Calculations on HfPtAl (P-62m) with r2SCAN, with faces that a learned potential relaxed and DFT didn't yield an energy of formation of a 5 nm nanocrystal based on surface slabs optimised with an ML potential instead of DFT of -0.813 eV per atom. Calculations on SrSi4O9 (P-6c2) (face: (1 1 2)) with r2SCAN, with faces that a learned potential relaxed and DFT didn't yield an energy of formation of a 5 nm nanocrystal based on surface slabs optimised with an ML potential instead of DFT of -2.926 eV per atom. Calculations on La6IrO12 (R-3) with r2SCAN, with faces that a learned potential relaxed and DFT didn't yield an energy of formation of a 5 nm nanocrystal based on surface slabs optimised with an ML potential instead of DFT of -2.998 eV per atom. Calculations on BaMn3O6 (Pnma) with r2SCAN, with faces that a learned potential relaxed and DFT didn't yield an energy of formation of a 5 nm nanocrystal based on surface slabs optimised with an ML potential instead of DFT of -2.225 eV per atom. With r2SCAN+rVV10, with faces that a learned potential relaxed and DFT didn't, we obtain for CdIn4Sb4S (R3m) an energy of formation of a 5 nm nanocrystal based on surface slabs optimised with an ML potential instead of DFT of -0.131 eV per atom. Calculations on rhombohedral BiAlO3 (R3c) with r2SCAN+rVV10, with faces that a learned potential relaxed and DFT didn't yield an energy of formation of a 5 nm nanocrystal based on surface slabs optimised with an ML potential instead of DFT of -2.241 eV per atom. Calculations on Li2FeI4 (Pnma) with r2SCAN+rVV10, with faces that a learned potential relaxed and DFT didn't yield an energy of formation of a 5 nm nanocrystal based on surface slabs optimised with an ML potential instead of DFT of -0.846 eV per atom. Calculations on ScPtSn (P-62c) with r2SCAN+rVV10, with faces that a learned potential relaxed and DFT didn't yield an energy of formation of a 5 nm nanocrystal based on surface slabs optimised with an ML potential instead of DFT of -0.858 eV per atom. With r2SCAN, with faces that a learned potential relaxed and DFT didn't, we obtain for ordered Hf0.5Ti1.5Sb (I4mm) an energy of formation of a 5 nm nanocrystal based on surface slabs optimised with an ML potential instead of DFT of -0.296 eV per atom. With r2SCAN, with faces that a learned potential relaxed and DFT didn't, we obtain for Ti6CSe2 (C2/m) an energy of formation of a 5 nm nanocrystal based on surface slabs optimised with an ML potential instead of DFT of -0.648 eV per atom. Calculations on AgZnGaTe3 (I-42d) with r2SCAN+rVV10, with faces that a learned potential relaxed and DFT didn't yield an energy of formation of a 5 nm nanocrystal based on surface slabs optimised with an ML potential instead of DFT of -0.263 eV per atom. With r2SCAN, with faces that a learned potential relaxed and DFT didn't, we obtain for SrHf(AsO4)2 (C2/m) an energy of formation of a 5 nm nanocrystal based on surface slabs optimised with an ML potential instead of DFT of -2.287 eV per atom. With r2SCAN, with faces that a learned potential relaxed and DFT didn't, we obtain for BaNdInO4 (P21/c) an energy of formation of a 5 nm nanocrystal based on surface slabs optimised with an ML potential instead of DFT of -2.650 eV per atom. Calculations on V5GaC2 (P63/mmc) with r2SCAN, with faces that a learned potential relaxed and DFT didn't yield an energy of formation of a 5 nm nanocrystal based on surface slabs optimised with an ML potential instead of DFT of -0.182 eV per atom. With r2SCAN, with faces that a learned potential relaxed and DFT didn't, we obtain for Nb2N3 (Pnma) an energy of formation of a 5 nm nanocrystal based on surface slabs optimised with an ML potential instead of DFT of -0.948 eV per atom. With r2SCAN, with faces that a learned potential relaxed and DFT didn't, we obtain for NbMoB (Cmcm) (face: (0 1 0)) an energy of formation of a 5 nm nanocrystal based on surface slabs optimised with an ML potential instead of DFT of -0.192 eV per atom. Calculations on two-layer pseudowollastonite (CaSiO3) with r2SCAN+rVV10, with faces that a learned potential relaxed and DFT didn't yield an energy of formation of a 5 nm nanocrystal based on surface slabs optimised with an ML potential instead of DFT of -3.190 eV per atom. Calculations on ZrB12 (Fm-3m) with r2SCAN, with faces that a learned potential relaxed and DFT didn't yield an energy of formation of a 5 nm nanocrystal based on surface slabs optimised with an ML potential instead of DFT of -0.039 eV per atom. Calculations on Ba3CoO5 (I4/mcm) (face: (0 0 1)) with r2SCAN, with faces that a learned potential relaxed and DFT didn't yield an energy of formation of a 5 nm nanocrystal based on surface slabs optimised with an ML potential instead of DFT of -2.289 eV per atom. Calculations on Zr4GeC2 (Cmcm) with r2SCAN, with faces that a learned potential relaxed and DFT didn't yield an energy of formation of a 5 nm nanocrystal based on surface slabs optimised with an ML potential instead of DFT of -0.614 eV per atom. Calculations on LaRu2Ge2 (I4/mmm) (face: (1 0 3)) with r2SCAN, with faces that a learned potential relaxed and DFT didn't yield an energy of formation of a 5 nm nanocrystal based on surface slabs optimised with an ML potential instead of DFT of -0.456 eV per atom. Calculations on ZnIn2GeN4 (I-42m) with r2SCAN, with faces that a learned potential relaxed and DFT didn't yield an energy of formation of a 5 nm nanocrystal based on surface slabs optimised with an ML potential instead of DFT of 0.039 eV per atom. Calculations on BaPd5Si12 (C2/m) with r2SCAN, with faces that a learned potential relaxed and DFT didn't yield an energy of formation of a 5 nm nanocrystal based on surface slabs optimised with an ML potential instead of DFT of -0.106 eV per atom. Calculations on LaTa2Ge2 (I4/mmm) with r2SCAN+rVV10, with faces that a learned potential relaxed and DFT didn't yield an energy of formation of a 5 nm nanocrystal based on surface slabs optimised with an ML potential instead of DFT of -0.286 eV per atom. Calculations on La5C2Cl9 (P-1) with r2SCAN, with faces that a learned potential relaxed and DFT didn't yield an energy of formation of a 5 nm nanocrystal based on surface slabs optimised with an ML potential instead of DFT of -2.194 eV per atom. With r2SCAN, with faces that a learned potential relaxed and DFT didn't, we obtain for Hf4N (Pm-3m) an energy of formation of a 5 nm nanocrystal based on surface slabs optimised with an ML potential instead of DFT of -0.451 eV per atom. Calculations on ScHf3N (Pmn21) with r2SCAN, with faces that a learned potential relaxed and DFT didn't yield an energy of formation of a 5 nm nanocrystal based on surface slabs optimised with an ML potential instead of DFT of -0.503 eV per atom. Calculations on Sm2Au2Hg (P4/mbm) (face: (0 0 1)) with r2SCAN+rVV10, with faces that a learned potential relaxed and DFT didn't yield an energy of formation of a 5 nm nanocrystal based on surface slabs optimised with an ML potential instead of DFT of -0.626 eV per atom. Calculations on Ni3AlO6 (P-3m1) with r2SCAN, with faces that a learned potential relaxed and DFT didn't yield an energy of formation of a 5 nm nanocrystal based on surface slabs optimised with an ML potential instead of DFT of -1.486 eV per atom. Calculations on Sc2Ru3Si4 (C2/c) (face: (0 0 1)) with r2SCAN, with faces that a learned potential relaxed and DFT didn't yield an energy of formation of a 5 nm nanocrystal based on surface slabs optimised with an ML potential instead of DFT of -0.661 eV per atom. With r2SCAN+rVV10, with faces that a learned potential relaxed and DFT didn't, we obtain for La5YS8 (I-4) an energy of formation of a 5 nm nanocrystal based on surface slabs optimised with an ML potential instead of DFT of -2.304 eV per atom. Calculations on SrPt5Si12 (C2/m) with r2SCAN, with faces that a learned potential relaxed and DFT didn't yield an energy of formation of a 5 nm nanocrystal based on surface slabs optimised with an ML potential instead of DFT of -0.305 eV per atom.